DFT results

CaPdPtGe2 in I-4m2, Co substituting for Pd, 1 in 5 by r²SCAN -> a-axis lattice constant 4.263 Å, lattice constant c 10.20 Å, average distance from the impurity site to the 4 nearest atoms 2.383 Å, volumetric strain based on volume per atom -1.442 %
monoclinic Hf₂Mo₂C₃ in C2/m by HSE12s -> N(E) within ~0.2 eV of E_F 0.344 states/eV per atom
tetragonal Ta₄NbMo₅ in P4/mmm by GGA-PBEsol -> elastic constant C33 409.3 GPa, elastic constant C44 70.07 GPa, Poisson's ratio from the Hill-averaged bulk and shear moduli 0.339, longitudinal wave velocity of the polycrystalline aggregate 5.230 km/s, transverse acoustic velocity v_T in polycrystalline form 2.581 km/s, Debye temperature Θ_D from the average sound velocity 340.1 K
In₂Si₂P₃Br₃, Cd_In in a sheet, doped with 25% cadmium by GGA-PBEsol (remark: doubtful) -> E_vac − E_F 5.7 eV
tetragonal Sc₄Ru₃In in P4/mmm, Ti_Sc, 1 of 16 replaced by HSE -> ΔE_sub 0.0 eV
V4Co3Os in Im-3m by r²SCAN -> bulk elastic modulus 232 GPa
CaCl2-type platinic oxide(001) slab, film 6.3 angstroms in thickness by GGA-PBEsol -> surface energy σ 2.4 J/m2
Ag2CdSiSe2Te2 in C2, Cu substituting for Cd, 1 in 4 by GGA-PBEsol -> calculated max. energy gap near E_F 0.346 eV, calculated electronic gap between occupied and empty levels 0.000 eV
AuSn5Sb4 in I4/mmm, (100) surface, 6.4 Å film by r2SCAN+SOC (remark: doubtful: it includes the strain energy of another functional's geometry) -> surface energy σ 0.5 J/m2
Sc5Bi4Se in I4/mmm, (001) surface, 14.6 Å film by GGA-PBEsol -> surface energy σ 0.6 J/m2
trigonal Hf₃Zr₂TaN₆ in P3m1, O_N (site 5 of 6), 1 of 24 replaced by r²SCAN -> a-axis lattice constant 3.118 Å, lattice constant c 16.50 Å, average distance from the impurity site to the 6 nearest atoms 2.315 Å, volumetric strain based on volume per atom 0.164 %
orthorhombic MgRhSi₂ in Cmcm, neutral V_Si, relative to the pure elements, supercell of 32 atoms by PET-OMat-S (machine-learned potential) -> formation energy 1.3 eV
rhombohedral Zr₄Ti₂NbN₇ in R3̄m by optB86b-vdW (remark: doubtful: it includes the strain energy of another functional's geometry) -> formation energy from the elements -1.8 eV atom⁻¹
D03 Fe₃Ge, Pt_Fe (next to 8 Fe), doped with 16.7% platinum by TM -> N(E) within ~0.4 eV of E_F 0.685 states/eV per atom, spin polarization around the Fermi energy -24.74 %, total spin magnetic moment of the cell 11.34 Bohr magnetons, maximum local spin moment 2.337 Bohr magnetons
trigonal Co₂PtTe₆(112̄0) slab in P3̄1m, film 13.4 angstroms in thickness by HSE -> E_vac − E_F 5.4 eV
monoclinic Y₆PSe₃S₂(010) slab in C2/m, film 17.7 angstroms in thickness by r2SCAN+rVV10 -> surface energy σ 1.2 J/m2
CaZnAl, (100) film, about 9 Å thick (on the ordered crystal's own axes), with In for the outermost Al by GGA-PBEsol -> mean nearest-neighbour (NN) spacing 2.793 Å, vertical distance between the top and bottom atoms 7.256 Å, substituent–host NN distance in the slab 2.706 Å
cobalt metal, slab model of the (0001) surface, thickness ≈ 10 Å, Rh substituted for the outermost Co by WC -> calculated band-gap energy 0.0 eV
RhAuIn₄, slab model of the (101) surface, roughly 7 Å in thickness, a {111} face of the cubic parent, outermost indium substituted with gallium by HISS+SOC -> E_vac − E_F 4.3 eV
cubic NiCuZnAl(110) slab in F4̄3m, film 8.2 angstroms in thickness by LDA -> E_vac − E_F 4.8 eV
Ti2Ta5 in I4/mmm, (100) surface, 4.9 Å film by r²SCAN -> surface energy σ 2.3 J/m2
Y2Ir3GaSi4 in P-4m2, Al substituting for Ga, 1 in 4 by r2SCAN-L -> N(E) within ~0.4 eV of E_F 0.461 states/eV per atom
orthorhombic Zr₃B₄(100) slab in Immm, film 8.0 angstroms in thickness by HSEsol -> N(E) within ~0.2 eV of E_F 0.325 states/eV per atom
monoclinic In₂Ga₃P₂As₃ in Cm, Ge_In (next to 3 As and 1 P), 1 of 6 replaced by HSE -> calculated max. energy gap near E_F 0.963 eV, calculated electronic gap between occupied and empty levels 0.000 eV